monoclinic ordered BaSn0.5Ge0.5 (C2) was studied in r²SCAN, where its D(E) averaged from about 0.4 eV below to about 0.4 eV above E_F equals 0.399 states/eV per atom.
Mg2ZrRh4In (P4/mmm) was studied in PET-OMat-S (machine-learned potential), where its arithmetic mean of the Voigt and Reuss shear moduli equals 64.53 GPa, its Hill-averaged Young's modulus equals 167.8 GPa, its elastic tensor component C11 equals 229.6 GPa, its elastic tensor component C12 equals 86.02 GPa, its elastic tensor component C13 equals 104.0 GPa and its elastic tensor component C33 equals 210.3 GPa.
Within PBEsol, orthorhombic LaZrNi2 intermetallic (Amm2) is found to have an enthalpy of formation of -0.27 eV atom⁻¹.
tetragonal ordered TaW0.5Mo0.5 (P4mm) was studied in EAM (force field), where its elastic tensor component C44 equals 109.0 GPa, its Poisson's ratio (Voigt–Reuss–Hill average) equals 0.319, its longitudinal wave speed c_L in a polycrystal equals 4.760 km s⁻¹, its transverse sound velocity v_t of the polycrystalline aggregate equals 2.457 km s⁻¹ and its Θ_D (elastic) equals 320.0 K.
Within r²SCAN, orthorhombic Rb3ClIBr (Imm2) is found to have an average ε_∞ of 2.446 and a directionally averaged long-wavelength refractive index of 1.564.
Within r2SCAN+D3(BJ), 1T-PtS2 (P-3m1) (+1.5% shear strain between [1-100] and [0001]) is found to have a calculated smallest direct gap of 0.978 eV.
hexagonal Rb2AgCuTe2 (rubidium silver copper telluride) (P-6m2) was studied in PBEsol+D3(BJ), where its enthalpy of formation equals -0.49 eV atom⁻¹.
tetragonal Au4SnSb (gold tin antimonide) (P4mm) was studied in WC, where its D(E) averaged from about 0.4 eV below to about 0.4 eV above E_F equals 0.319 states/eV per atom.
Within r2SCAN+rVV10, cubic Mn3Ga intermetallic (Fm-3m) (remark: not the ground state) is found to have a magnetic moment of 2.69 μB/atom. In experiments on Mn3Ga (cubic D0_3, Fm-3m), the saturation moment per atom is 0.133 μB (film, 300 K, on V-buffered MgO, possible atomic disorder).
Within r2SCAN+rVV10, wurtzite MgSe (P63mc) (+1.5% biaxial strain in the (11-20) plane, other dimensions held) is found to have an energy difference ΔE with respect to the unstrained lattice of 4.019 meV atom⁻¹ and a mean in-plane normal stress in the tension-positive convention of 1.605 GPa.
Within LDA, rhombohedral Ti2Pd2GeSi (R3m) is found to have a calculated smallest direct gap of 1.192 eV.
chalcopyrite MgSiP2 (I-42d) was studied in PBEsol (remark: without LO-TO splitting), where its top zone-centre optical mode equals 480 1/cm.
Within PBEsol, ScAg5Si (P4/mmm) is found to have a bulk resistivity at room temperature of 18.0 μΩ-cm.
orthorhombic NbCuNi6 intermetallic (Cmmm) (at 4 GPa) was studied in r²SCAN, where its D(E) averaged from about 0.2 eV below to about 0.2 eV above E_F equals 1.012 states/eV per atom.
orthorhombic Ca2Au3Ga intermetallic (Pmm2) was studied in HSE06 (remark: without LO-TO splitting), where its top zone-centre optical mode equals 208 1/cm.
trigonal Ga3PSb2 (P3m1) was studied in GAM, where its calculated electronic band gap equals 0.00 eV.